Computed values

Compound & Space group & Method & Remark & Formation energy per atom [eV/atom] \\
\hline
Ru$_{2}$CoNiAl$_{4}$ & Immm & vdW-DF2 & - & -0.69 \\
HfZr$_{5}$C$_{6}$ & C2/m & HSE06 & doubtful: it includes the strain energy of another functional's geometry & -1.02 \\